When CoSb2-type iridium pernitride (biaxially strained by -2.25% in the (100) plane, cell otherwise fixed) is calculated with r2SCAN meta-GGA, the calculated direct gap E_g,dir is 1.079 eV.
When iron digermanide (P4/mmm) (opposite spins on successive (001) layers) is calculated with MS0, the largest on-site spin moment is 1.564 μB and the energy difference E − E(FM start) is 11.38 meV per Fe atom. Experimentally, FeGe2 (I4/mcm) has an ordered moment of 1 μB (for Fe, 4.2 K, approximate).
We ran HSE06 hybrid DFT on TiTa2NiSi4 (Pmm2) (under an applied pressure of 6 GPa) and found that its density of states within about 0.2 eV of the Fermi energy is 0.456 states/eV per atom.
When Ta3CrW2C3 (P3m1) (with the lattice vectors of Ta3NbW2C3) is calculated with DFT-LDA, the density of states within about 0.2 eV of the Fermi energy is 0.445 states/eV per atom.
We ran TM on TaCo4Cu (F-43m) (remark: doubtful: it includes the strain energy of another functional's geometry) and found that its ΔH_f is -0.05 eV atom⁻¹.
When PdPt3In4 (Im-3m) (under uniaxial strain of +1.5% in the [110] direction, other dimensions fixed) is calculated with HSE06 hybrid DFT, the calculated bandgap is 0.00 eV.
We ran r2SCAN meta-GGA on V2RhPd (P4/mmm) and found that its volume per atom is 13.6 Å³ per atom.
We ran DFT (PBEsol) on MoCo2NiSi5 (Cm) (+1% strain applied along the [001] axis) and found that its volume per atom is 13.2 Å³ per atom.
When TaHgCu (P4/nmm) is calculated with optB88-vdW, the density of states within about 0.2 eV of the Fermi energy is 0.579 states/eV per atom.
When FeAl5Cd (Ama2) is calculated with r2SCAN meta-GGA, the density of states within about 0.4 eV of the Fermi energy is 0.313 states/eV per atom.
We ran r2SCAN meta-GGA on Pb2ZrSnO6 (Pm) (biaxially strained by +1.5% in the (001) plane, cell otherwise fixed) (remark: doubtful) and found that its E_strain is 5.629 meV atom⁻¹.
We ran r2SCAN meta-GGA on Ca2TiSnPN3 (Pm) and found that its calculated direct gap E_g,dir is 0.448 eV.
When ordered SnHg0.5Zn0.5S2 (Cm) is calculated with HSE06 hybrid DFT, the mass density is 5.313 g/cm3, the mean distance to the closest neighbouring atom is 2.502 Å, the a-axis lattice constant is 15.73 Å, the lattice parameter b is 3.998 Å, the unit-cell parameter c is 6.998 Å and the conventional unit cell angle β is 116.2 degrees.
We ran HSE06 hybrid DFT on Ra2SH2 (I4/mmm) and found that its calculated bandgap is 3.21 eV.
We ran WC on AuSb3O6 (P2/m) (remark: doubtful: the gap is so narrow that the bands may be inverted) and found that its m_h* (harmonic average over directions) is 1.585 mₑ.
We ran SCAN+rVV10 on Sr3RuFe2O9 (P-3m1) (remark: doubtful: it includes the strain energy of another functional's geometry) and found that its ΔH_f is -2.34 eV atom⁻¹.
We ran PET-OMat-S (machine-learned potential) on CuGaSnSe4 (Imma) and found that its lowest optical-branch frequency at the BZ center (negative for an imaginary mode) is 44.85 cm-1.
We ran OFR2 on Sr2La2ZnW2O12 (R-3) (with the lattice vectors of Ba2La2ZnW2O12) and found that its calculated bandgap is 3.29 eV.
When V5Al2C3 (R-3m) (shear strain of +4.5% between the [1-100] and [11-20] directions) is calculated with r2SCAN meta-GGA, the density of states within about 0.2 eV of the Fermi energy is 0.497 states/eV per atom, the E_strain is 10.68 meV atom⁻¹ and the shearing stress (τ) is 6.744 GPa.
When CsNaInBi (R3m) is calculated with HSE06 hybrid DFT, the calculated bandgap is 0.71 eV.
When PtTa2Te6 (C2/m) (at 2 GPa) is calculated with vdW-DF, the calculated bandgap is 0.00 eV.
When RuAuNi4Si6 (Pmm2) is calculated with SevenNet-l3i5 (machine-learned potential), the Voigt–Reuss–Hill shear modulus is 33.07 GPa, the VRH Young's modulus is 92.64 GPa, the ν_H is 0.401, the polycrystalline longitudinal sound velocity is 5.077 km/s, the transverse acoustic velocity v_T in polycrystalline form is 2.069 km/s and the θ_D from elastic constants is 300.0 K.
When MgReF6 (R-3) (under an applied pressure of 10 GPa) is calculated with DFT (PBEsol), the volume per atom is 10.8 Å³ per atom.
When Mo3NbCN2 (Imm2) is calculated with PET-OMat-S (machine-learned potential) (remark: without LO-TO splitting), the highest optical phonon frequency at Γ is 658 cm-1.
We ran HSE06 hybrid DFT on Pb3Cd2S5 (I4/mmm) (biaxially strained by +1.5% in the (100) plane, cell otherwise fixed) (remark: doubtful) and found that its electron band mass is 0.28 mₑ.
We ran r2SCAN meta-GGA on MnPd2Al4 (R-3m) (opposite spins on successive (10-10) layers) (remark: doubtful: it includes the strain energy of another functional's geometry) and found that its energy difference ΔE with respect to the ferromagnetically initialised state is 18.86 meV per Mn atom.
We ran TPSS on Ge3SnHf2O9 (P4/mmm) (at 1.5 GPa) and found that its calculated bandgap is 1.50 eV.
When AgAu3O4 (P-1) (P-1 chemical order, 57% hetero-pairs) is calculated with DFT (PBEsol), the density of states within about 0.4 eV of the Fermi energy is 0.372 states/eV per atom and the relative energy vs. the P-1 ordering with 46% heteroatomic pairs is -0.596 meV atom⁻¹.
When NbWMo2 (Fm-3m) (with the lattice vectors of NbWCr2) is calculated with DFT-LDA (remark: doubtful), the average electron speed at the Fermi level is 7.329 10⁵ m/s.
When WSb2 (Pnnm) is calculated with LAK, the density of states within about 0.2 eV of the Fermi energy is 0.746 states/eV per atom.
When Hf3NbCN3 (Amm2) (-1% biaxial strain in the (001) plane) is calculated with r2SCAN meta-GGA, the density of states within about 0.2 eV of the Fermi energy is 0.282 states/eV per atom, the E_strain is 5.049 meV atom⁻¹ and the mean biaxial stress (tension positive) is -7.099 GPa.
We ran GW (G0W0@r2SCAN) on CsAuSe2 (P4/mbm) (at 1.5 GPa) and found that its calculated direct gap E_g,dir is 2.537 eV.